Calculated properties

## H₃O⁺-mediated Al–Sb bond hydrolysis in Al(OH)₂(H₂O)–SbH₂ (AlSb cluster model) in aqueous solution, 3 further explicit waters, etchant at 1 mol/L, hydrolysis
PBE0-D3(BJ)/SMD//B3LYP-D4 results
remark: this method missed its lab check; includes the metal's uptake of water; the metal may hold too few waters
Gibbs energy of the first transition state relative to the separated reactants (Al-Sb breaks, 25 °C): 22.3 kJ/mol
Gibbs energy of the intermediate relative to the separated reactants (with the bond broken and no new group other than water on the metal, 25 °C): -9.5 kJ/mol
Gibbs energy of the second transition state relative to the separated reactants (H transfer, 25 °C): -4.5 kJ/mol
Gibbs energy of the product complex relative to the separated reactants (25 °C): -66.9 kJ/mol

## amorphous Al₂O₃ bearing 7.2 OH groups per square nanometer, C atom (bonded to N and 3 C; C-N 1.44 Å, C-C 1.53 to 1.54 Å) of intact adsorbed Mo(NtBu)2(NMe2)2, coverage 0.45 per nm²
r2SCAN ΔSCF on r2SCAN+rVV10 geometries results
remark: its lab check passed, but had no case like this; one small patch, and a learned potential made the glass; the surface is metastable, as it has a lower form; at best metastable, as a reacted form is lower; a bond of the surface opens
core-level C 1s binding energy (from the vacuum level of the adsorbate-free surface, calibrated to one measured line): 291.75 eV

## the reactant complex of the gas-phase ligand exchange Cu(P(CH3)3)Cp + Al(CH3)3 → Cu(P(CH3)3)(CH3) + Al(CH3)2Cp, singlet
ωB97X-D3(BJ) results
Cu-C distance (bond that the reaction breaks): 2.19 Å
Cu-C Mayer bond order (bond that the reaction breaks): 1.41
Al-C distance (bond that the reaction breaks): 1.98 Å
Al-C Mayer bond order (bond that the reaction breaks): 1.02
Cu-C distance (bond that the reaction forms): 3.34 Å
Cu-C Mayer bond order (bond that the reaction forms): 0.02

## A-type La₂O₃, substitutional C on the La site, net spin 3 μB at charge +4 and 2 μB at charge +3, in a metastable form at charge +3
DD-r2SCAN results
remark: it has rearranged away from the named sites; the same atoms are lower as another defect; the spin is unsure; the host also self-traps holes; such values missed their lab check
vertical photoionization energy (hole release from charge +4): 2.07 eV

## γ-polytype InSe (R3m) where Br occupies 6.25% of the Se sites, dopant density 1.1 × 10²¹ cm⁻³, bulk layered crystal, periodic array of neutral dopants, site beside 3 In (in its layer's upper half, along z), at the undoped r2SCAN+rVV10 lattice, site symmetry 3m, no spin-orbit coupling
HSE06 on r2SCAN+rVV10 geometries results
remark: not checked against measurements; another form is close in energy, and other methods may prefer it; unreliable, as the coarse k-mesh may polarize the carriers falsely; its carriers are neither clearly free nor bound
magnetic moment per dopant: 0.87 μB
magnetic moment on Br: 0.04 μB
magnetic moment on Br's neighbors: 0.15 μB

## a-In₂O₃, O atom (bonded to 4 In; to 3 In without the defect; 2.64 Å from the defect) at interstitial H (charge -1; as H on metal; nearest metals In at 2.0 Å, In at 2.1 Å, In at 2.4 Å, In at 2.8 Å and In at 3.3 Å)
r²SCAN results
remark: not checked against measurements; a learned potential made the glass; usually not the lowest form at this charge; without the cell's charged background, about 0.2 eV higher per unit of positive charge; with the core hole its sign may differ
initial-state O 1s binding-energy shift (relative to its element's mean in the defect-free film): 0.17 eV
initial-state O 1s binding-energy shift (relative to the same atom without the defect): 0.13 eV

## gaseous Cr(CO)4(PMe3), name: tetracarbonyl(trimethylphosphine)chromium
ωB97M-V without VV10//ωB97X-D3(BJ) results
dipole moment: 5.99 D

## AlN, substitutional Sb on the N site, charge +2, spin 1, about Cs symmetry, nucleus: N with 4 Al at 1.87 to 1.90 Å, 3.04 Å from the atom with the most spin
HSE results
net p spin on the atom (in its PAW sphere): 0.046 electrons

## 4H-CSi, substitutional B on the Si site complexed with substitutional Sc on the Si site, in its lowest form at each charge
HSE results
remark: not checked against measurements
lowest principal value of the elastic dipole (positive if it expands the crystal) (charge -1, Fermi level at the valence band top): 0.5 eV
middle principal value of the elastic dipole (positive if it expands the crystal) (charge -1, Fermi level at the valence band top): 4.6 eV
highest principal value of the elastic dipole (positive if it expands the crystal) (charge -1, Fermi level at the valence band top): 5.4 eV

## H-terminated Si(111) (apart from the reaction site), gain peak (mostly the B-H stretch of BH3 bonded to Si; the lower in wavenumber of 2 such) in the infrared difference spectrum (after less before, reacting groups only, field normal to the surface, 20 cm-1 line width) of the step B2H6(g) → BH3* + BH3(g) (at two neighbouring top atoms (bare Si and bare Si)), 1.2 nm² cell
r2SCAN+rVV10 results
remark: not checked against measurements; the product may have lower forms
infrared intensity gained (per cell, as that of one line of the same height): 11 km/mol

## rhenium interstitial in amorphous Cu₅₀Ta₅₀, relaxed from the largest voids, mean over sites
PBEsol on r2SCAN geometries results
remark: the same calculation in r2SCAN missed its lab check; a learned potential made the glass; other atoms move most in some hops; single hops understate the barrier to diffusion
barrier of the easiest single hop: 1.32 eV

## monoclinic HfO₂ (P2₁/c), substitutional F on the O site complexed with substitutional Sc on the Hf site, charge +1, spin 1/2, on the O site with 3 Hf at a mean 2.08 Å, about C1 symmetry, nucleus: F with 2 Hf at 2.15 to 2.27 Å and 1 Sc at 2.19 Å, part of the defect, 2.78 Å from the atom with the most spin
PBEsol on HSE06 geometries results
net spin on the atom (in its Voronoi cell): 0.006 electrons

## wurtzite ZnO, clean (101̄0) surface, ordered monolayer of the thiol C6HF5S (R-SH → RS* + H*, R = pentafluorophenyl, H* on a surface anion)
optB88-vdW on rev-vdW-DF2 geometries results
remark: this kind of calculation missed its lab check
packing density with the lowest energy per molecule (out of 2.39, 2.98 and 3.98): 2.98 molecules/nm²

## α-cristobalite SiO2(101) with 4.9 single silanols per nm², band of the umbrella of CH3 bonded to In (2 modes per cell) at the reacting site after the step O-SiMe3* + InMe3 → O-InMe2* + SiMe4 (earlier: SiMe3(NMe2) binds at O-H and loses NMe2 as HNMe2), 1.6 nm² cell
GGA-PBEsol results
remark: such values missed their lab check in r2SCAN+rVV10; another conformer than in r2SCAN+rVV10; the product may have lower forms
harmonic wavenumber (intensity-weighted mean): 1147 cm-1

## near-interface interstitial H atom in the pseudomorphic Al₀.₅Ga₀.₅N-on-GaN(0001) stack, 6.3 Å into the Al0.5Ga0.5N from interface 1, the Ga face, (0001), of GaN against Al0.5Ga0.5N, bonded to 1 Ga + 1 N at charge +1, bonded to 1 Al + 2 Ga at charge -1, Fermi level at the VBM of GaN, against H2 molecules
r²SCAN results
remark: one site in one model; the H stays a proton, with its electrons on the stack's own atoms; not checked against measurements
formation energy (charge 0): 2.91 eV

## HI* dissociation to H* + I* on I-precovered (6.5 nm⁻²) Si-terminated TaSi₂(101̄2), 1.53 nm² cell
harmonic transition-state theory on optB88-vdW//rev-vdW-DF2 results
remark: the same calculation in rev-vdW-DF2 missed its lab check on clean surfaces' barriers; the surface itself rearranges; an adsorbed state may be short-lived; the barrier may be too high, as the path starts above the reactants' lowest state; the layer rearranges into a higher form than its reference, and a lower one may exist; the search may have missed a lower arrangement of the layer
log10 of the forward rate constant in s⁻¹ (200 °C): 0.8
log10 of the forward rate constant in s⁻¹ (300 °C): 2.8
log10 of the forward rate constant in s⁻¹ (400 °C): 4.2

## pre-reaction complex of the gas-phase protolysis MoO(OH)Cl₃ + H₂O → MoO(OH)₂Cl₂ + HCl, singlet
ωB97X-D3(BJ) results
Mo-Cl distance (bond that the reaction breaks): 2.32 Å
Mo-Cl Mayer bond order (bond that the reaction breaks): 1.01
H-O distance (bond that the reaction breaks): 0.97 Å
H-O Mayer bond order (bond that the reaction breaks): 0.96
Mo-O distance (bond that the reaction forms): 2.49 Å
Mo-O Mayer bond order (bond that the reaction forms): 0.27

## zircon-type O₄SiZr, substitutional Rh on the Zr site
r²SCAN results
remark: this charge state isn't settled
Bader charge of the Rh atom (defect charge -2): 1.31 e

## clean Ir(111) single-crystal surface, ordered monolayer of the thiol C11H22S (R-SH → RS* + ½ H2, R = undec-10-enyl), 5.24 molecules per nm², 1 per cell
rev-vdW-DF2 results
number of gauche bonds in the tails: 0 per cell
mean number of bonds to the surface: 3 per molecule
mean bond length from the molecule's S to the surface's Ir: 2.54 Å

## amorphous In-Zn-O with In:Zn = 2:1, Zn atom (neighbours O at 1.94, 1.96, 2.06 and 2.10 Å; nearest metal Zn at 2.93 Å; 3.77 Å from the defect) at interstitial H (charge +1; as a hydroxyl; nearest metals Zn at 2.4 Å, In at 2.5 Å, Zn at 2.5 Å, In at 2.9 Å and Zn at 3.1 Å)
r²SCAN results
remark: such values missed their lab check; a learned potential made the glass
quadrupole coupling C_Q of ⁶⁷Zn: 33.4 MHz
field-gradient asymmetry η: 0.52

## freestanding (101)-oriented tetragonal HfO₂ (P42/nmc) thin film with a thickness of 6 cation layers, indexed on a 3.6 × 3.6 × 5.2 Å cell, with 2 H2O taken up on each face, doped with 1 Ti for Hf per 45 Å² cell, dopants in the second cation layer at the face with the lower vacuum level before doping
one-shot HSE06 on r2SCAN+rVV10 orbitals and geometries results
remark: not checked against measurements; the doped film is only metastable; sensitive to the arrangement of H; the k-mesh can miss a band edge
ionisation energy (face with the higher vacuum level before doping): 7.72 eV
ionisation energy (face with the lower vacuum level before doping): 7.16 eV
electron affinity (face with the higher vacuum level before doping): 2.92 eV
electron affinity (face with the lower vacuum level before doping): 2.36 eV
computed band gap (counting any surface states): 4.80 eV

## amorphous In-Zn-O with In:Zn = 1:5, In atom (bonded to 6 O; to 5 O without the defect; 3.38 Å from the defect) at an O vacancy (charge 0; the missing O was bonded to 1 In and 3 Zn; nearest metals Zn at 1.3 Å, Zn at 1.5 Å, Zn at 2.1 Å, In at 2.6 Å and In at 3.4 Å)
r²SCAN results
remark: not checked against measurements; a learned potential made the glass; includes a lasting rearrangement of the glass; with the core hole its sign may differ
initial-state In 1s binding-energy shift (relative to its element's mean in the defect-free film): 0.01 eV
initial-state In 1s binding-energy shift (relative to the same atom without the defect): 0.05 eV

## zinc-blende GaAs (F-43m), As on Ga's site next to O on As's site, charge +1, C3v symmetry
RPBE at r2SCAN's lattice results
mean distance from O to 3 Ga neighbours (for the defect's O, 64-site cell, one k-point): 2.013 Å

## amorphous InGaZnO₄ slab bearing 6.9 OH per square nanometer of surface, band of the W-O stretch of O bonded to Ga and W (mixed with the Ga-O stretch of O bonded to Ga and W; one mode per cell) at the reacting site before the step O-WF5* + H2O → O-WF4(OH)* + HF (earlier: WF6 binds at O-H and loses F as HF), 1.2 nm² cell
r2SCAN+rVV10 results
remark: one small patch, and a learned potential made the glass
mean length of the stretching bonds: 1.797 Å
Cartesian force constant between the bond's two atoms (along the bond): 29.9 eV/Å²
share of the named motion in the band: 74 %

## stibnite Sb2S3 (Pnma), Be on Sb's site, on the 4c site with 6 S neighbours at a mean 2.84 Å
r2SCAN+rVV10 results
distance from the Be atom to its nearest neighbour, S (charge +1): 2.09 Å
displacement of the Be atom from the lattice site (charge +1): 0.73 Å
distance from the Be atom to its nearest neighbour, S (charge -1): 2.03 Å
displacement of the Be atom from the lattice site (charge -1): 1.12 Å

## hydrogenated amorphous silicon carbide (SiC:H) with 42% H (modelled as Si40C44H60), reaction Si-C + CH3OH → Si-OCH3 + H-C of one molecule with one Si-C bond, at one 1.89 Å bond picked for a low product, with the attacked Si bonded to 4 C, and the leaving C to 1 H and 3 Si at angles of 84°, 113° and 116° to the bond
PBE0-D3(BJ) on r2SCAN+rVV10 geometries results
remark: the glass is a bond-switching model
computed gap of the cell at Γ (before the molecule comes): 4.57 eV
computed gap of the cell at Γ (with the molecule beside it, before it reacts): 4.54 eV
computed gap of the cell at Γ (at the transition state): 4.39 eV
computed gap of the cell at Γ (in the product): 4.62 eV

## polar orthorhombic (Pca21) ZrO₂ with S on 6.25% of the anion sites, stress-free, Zr32O60S4 cell, uniform polarization reversal with the polar and spacer layers swapping roles
r2SCAN+rVV10 results
remark: this method missed its lab check; real films switch at far lower fields
intrinsic coercive field from the path's steepest slope (forward): 13.6 MV/cm
intrinsic coercive field from the path's steepest slope (backward): 4.8 MV/cm

## Al₂MgO₄ spinel, Ni interstitial defect
r²SCAN results
Bader charge of the Ni atom (defect charge +4): 1.52 e
Bader charge of the Ni atom (defect charge +3): 1.35 e
Bader charge of the Ni atom (defect charge +2): 1.20 e
Bader charge of the Ni atom (defect charge +1): 0.62 e
Bader charge of the Ni atom (defect charge 0): -0.19 e
Bader charge of the Ni atom (defect charge -2): -1.36 e

## CH₃C(CH)CH₃(ads) on RuAl(110) with Al/Ru termination
RPBE//rev-vdW-DF2 results
remark: the same calculation in rev-vdW-DF2 missed its lab check
formation energy (against CH4(g) and H2(g)): 3.92 eV

## sublimation 1/2 Os2(C5H4Me)2(CO)4(s) → OsC8H7O2(g), molecular crystal, space group P21/c, 2 formula units per primitive cell, hypothetical packing copied from the Ru analogue
rev-vdW-DF2 results
remark: this method missed its lab check on differences between like compounds
change in zero-point energy on sublimation: -4.5 kJ/mol

## amorphous oxide with a metal composition of In:Ga:Zn = 10:1:1, O atom (bonded to 3 In and 1 Zn at 2.07 to 2.27 Å), defect-free, quenched sample 7
HSE06 on r2SCAN geometries results
remark: such values missed their lab check; a learned potential made the glass
quadrupole coupling C_Q of ¹⁷O: 3.27 MHz

## Ga_i near the a-Al₂O₃/a-InGa₃Zn₂O₈ interface, 1.3 Å into the amorphous InGa3Zn2O8 from interface 1, bonded to 4 O at charge +3, bonded to 1 Ga + 3 O at charge +1
HISS results
remark: one site in one model; a metastable level in HSE06; includes a wider rearrangement of the stack; the defect moves or rebonds away from this site; not converged with the cell's size; an unsure charge correction; the same calculation in HSE06 missed its lab check
transition level above valence band of amorphous InGa3Zn2O8 (+2/+1): 2.83 eV